We ran SCAN on trigonal Mn8ReW3 [P3m1] and found that its E_f is 0.12 eV per atom.